First-principles data

At the r2SCAN+U level, Ba24AlV7O40 [I-4m2] shows a ρ$_{calc}$ of 5.72 g/cm^3 and an E$_{compound}$ − E$_{competing}$ phases of -3 meV/atom.
At the r2SCAN level, orthorhombic BiGaO$_3$ [Pcca] shows a ρ$_{calc}$ of 7.79 g/cm^3, an E$_{compound}$ − E$_{competing}$ phases of 16 meV/atom and an atomization energy per atom of 4.41 eV per atom.
According to r2SCAN+rVV10, tetragonal CaPb [P4/mmm] (without spin polarization) has a ρ$_{calc}$ of 7.11 g/cm^3, an atomization energy per atom of 3.32 eV per atom and a N(E$_F$) of 0.322 per eV per atom.
At the r2SCAN level, orthorhombic CsCuO [Cmcm] shows a ρ$_{calc}$ of 4.51 g/cm^3, an E$_{compound}$ − E$_{competing}$ phases of -56 meV/atom and an atomization energy per atom of 3.54 eV per atom.
At the r2SCAN+rVV10 level, ScAlCO [P63mc] shows a ρ$_{calc}$ of 3.59 g/cm^3, an E$_{compound}$ − E$_{competing}$ phases of -37 meV/atom and an atomization energy per atom of 6.59 eV per atom.
At the r2SCAN+U level, YCrO3 [Pnma] shows a ρ$_{calc}$ of 5.73 g/cm^3 and an E$_{compound}$ − E$_{competing}$ phases of -59 meV/atom. When it is measured, the density is 5780 kg/m³.
According to r2SCAN, rhombohedral Y$_2$Cu$_{16}$Al [R3m] has a ρ$_{calc}$ of 7.88 g/cm^3, an E$_{compound}$ − E$_{competing}$ phases of 18 meV/atom, an atomization energy per atom of 4.05 eV per atom and a N(E$_F$) of 0.48 per eV per atom.
According to r2SCAN, triclinic Pt$_{13}$B$_2$ [P$\bar{1}$] has a ρ$_{calc}$ of 18.62 g/cm^3, an E$_{compound}$ − E$_{competing}$ phases of 24 meV/atom, an atomization energy per atom of 5.85 eV per atom and a N(E$_F$) of 0.57 per eV per atom.
At the r2SCAN level, NdCo9Si2 [I4_1/amd] shows a ρ$_{calc}$ of 8.10 g/cm^3, an E$_{compound}$ − E$_{competing}$ phases of 99 meV/atom and a N(E$_F$) of 0.70 per eV per atom.
According to r2SCAN, rhombohedral Sc$_3$Ti$_5$N$_8$ [R$\bar{3}$m] has a ρ$_{calc}$ of 5.01 g/cm^3, an E$_{compound}$ − E$_{competing}$ phases of 8 meV/atom, an atomization energy per atom of 6.64 eV per atom and a N(E$_F$) of 0.36 per eV per atom.
According to r2SCAN+rVV10, rhombohedral CdGaAl$_3$Sb$_4$Se [R3m] has a ρ$_{calc}$ of 4.76 g/cm^3, an E$_{compound}$ − E$_{competing}$ phases of 19 meV/atom and an atomization energy per atom of 3.27 eV per atom.
At the r2SCAN level, trigonal Zr$_2$TaC$_2$ [P3m1] shows a ρ$_{calc}$ of 8.80 g/cm^3, an E$_{compound}$ − E$_{competing}$ phases of 114 meV/atom, an atomization energy per atom of 7.66 eV per atom and a N(E$_F$) of 0.44 per eV per atom.
According to r2SCAN+rVV10, NaH2As3O9 [P-1] has a ρ$_{calc}$ of 3.85 g/cm^3, an E$_{compound}$ − E$_{competing}$ phases of -4 meV/atom and an atomization energy per atom of 4.10 eV per atom.
At the r2SCAN+rVV10 level, chalcopyrite ZnSnAs2 [I-42d] shows a ρ$_{calc}$ of 5.55 g/cm^3, an E$_{compound}$ − E$_{competing}$ phases of -96 meV/atom and an atomization energy per atom of 3.05 eV per atom. As measured, it has a density of 5.53 g/cm³ (298 K, pycnometry).
At the r2SCAN+rVV10 level, tetragonal ordered Sn$_{0.75}$Si$_{0.25}$ [P$\bar{4}$m2] shows a ρ$_{calc}$ of 5.20 g/cm^3, an E$_{compound}$ − E$_{competing}$ phases of 107 meV/atom, an atomization energy per atom of 3.70 eV per atom and a N(E$_F$) of 0.00 per eV per atom.
According to r2SCAN, HoFe2Ge2 [I4/mmm] has a ρ$_{calc}$ of 8.49 g/cm^3, an E$_{compound}$ − E$_{competing}$ phases of -32 meV/atom and a N(E$_F$) of 0.31 per eV per atom.
According to r2SCAN, orthorhombic V$_4$IrC$_2$ [Cmcm] has a ρ$_{calc}$ of 8.83 g/cm^3, an E$_{compound}$ − E$_{competing}$ phases of 99 meV/atom, an atomization energy per atom of 6.40 eV per atom and a N(E$_F$) of 0.65 per eV per atom.
According to r2SCAN, rhombohedral LiAu$_3$Ga$_3$ [R$\bar{3}$] has a ρ$_{calc}$ of 10.53 g/cm^3, an E$_{compound}$ − E$_{competing}$ phases of 0 meV/atom, an atomization energy per atom of 3.25 eV per atom and a N(E$_F$) of 0.25 per eV per atom.
At the r2SCAN level, tetragonal LiAcN [P4/nmm] shows a ρ$_{calc}$ of 6.46 g/cm^3, an E$_{compound}$ − E$_{competing}$ phases of -24 meV/atom, an atomization energy per atom of 4.18 eV per atom and a N(E$_F$) of 0.33 per eV per atom.
At the r2SCAN level, tetragonal Ti$_4$CO [I4$_1$md] shows a ρ$_{calc}$ of 4.82 g/cm^3, an E$_{compound}$ − E$_{competing}$ phases of 5 meV/atom, an atomization energy per atom of 6.25 eV per atom and a N(E$_F$) of 0.35 per eV per atom.
At the r2SCAN level, tetragonal ordered Ga$_{0.8}$Al$_{0.2}$N [I$\bar{4}$m2] shows a ρ$_{calc}$ of 5.58 g/cm^3, an E$_{compound}$ − E$_{competing}$ phases of 12 meV/atom and an atomization energy per atom of 4.73 eV per atom.
At the r2SCAN level, hexagonal Ti$_2$Nb$_2$GaC$_3$ [P6$_3$/mmc] shows a ρ$_{calc}$ of 6.46 g/cm^3, an E$_{compound}$ − E$_{competing}$ phases of 34 meV/atom, an atomization energy per atom of 6.76 eV per atom and a N(E$_F$) of 0.58 per eV per atom.
According to r2SCAN, Cd5Te4S [R3m] has a ρ$_{calc}$ of 5.53 g/cm^3, an E$_{compound}$ − E$_{competing}$ phases of 32 meV/atom and an atomization energy per atom of 2.32 eV per atom.
According to r2SCAN, orthorhombic Mn$_3$Zn$_5$ [Cmmm] has a ρ$_{calc}$ of 7.23 g/cm^3, an E$_{compound}$ − E$_{competing}$ phases of 23 meV/atom, an atomization energy per atom of 2.21 eV per atom and a N(E$_F$) of 0.40 per eV per atom.
According to r2SCAN+rVV10, orthorhombic Sm$_2$Se$_2$S [Pnma] has a ρ$_{calc}$ of 6.58 g/cm^3 and an E$_{compound}$ − E$_{competing}$ phases of 28 meV/atom.
According to r2SCAN, BaGeSi3O9 [Ama2] has a ρ$_{calc}$ of 4.09 g/cm^3, an E$_{compound}$ − E$_{competing}$ phases of 42 meV/atom and an atomization energy per atom of 6.08 eV per atom.
At the r2SCAN level, rhombohedral Co$_2$Ir$_3$ [R$\bar{3}$m] shows a ρ$_{calc}$ of 17.63 g/cm^3, an E$_{compound}$ − E$_{competing}$ phases of 39 meV/atom, an atomization energy per atom of 6.13 eV per atom and a N(E$_F$) of 0.99 per eV per atom.
At the r2SCAN+rVV10 level, orthorhombic Y$_2$Se [Cmcm] shows a ρ$_{calc}$ of 5.15 g/cm^3, an E$_{compound}$ − E$_{competing}$ phases of 13 meV/atom, an atomization energy per atom of 5.14 eV per atom and a N(E$_F$) of 0.67 per eV per atom.
According to r2SCAN, tetragonal FeCoPd$_6$ [P4/mmm] has a ρ$_{calc}$ of 10.91 g/cm^3, an E$_{compound}$ − E$_{competing}$ phases of 36 meV/atom, an atomization energy per atom of 4.32 eV per atom and a N(E$_F$) of 0.67 per eV per atom.
According to r2SCAN, CaZn7Sn8As16 [I-4] has a ρ$_{calc}$ of 5.27 g/cm^3, an E$_{compound}$ − E$_{competing}$ phases of 40 meV/atom and an atomization energy per atom of 2.92 eV per atom.
At the r2SCAN level, monoclinic La$_2$IrO$_6$ [P2$_1$/c] shows a ρ$_{calc}$ of 7.12 g/cm^3, an E$_{compound}$ − E$_{competing}$ phases of -31 meV/atom and an atomization energy per atom of 6.03 eV per atom.
According to r2SCAN+rVV10, tetragonal SrWO$_4$ [P4/nbm] has a ρ$_{calc}$ of 6.50 g/cm^3, an E$_{compound}$ − E$_{competing}$ phases of 44 meV/atom and an atomization energy per atom of 6.50 eV per atom. As measured, SrWO4 (scheelite, I41/a) has a density of 6.354 g/cm³.